formula; system; theory; remark; EB(Hf 4f7/2) − EB(substrate Hf 4f7/2) [eV]
fluorinated monoclinic HfO2(-111), with 18.3 F per nm²; "surface Hf atom (bonded to 4 F and 4 O; 2.3 Å below the adsorbate-free surface's top heavy atom) beside intact adsorbed N2H4, coverage 0.76 per nm²"; PBEsol ΔSCF on r²SCAN+rVV10 geometries; "its lab check passed, but had no case like this; the surface is metastable, as it has a lower form; a bond of the surface opens; less sure for a transition metal in a compound"; 0.89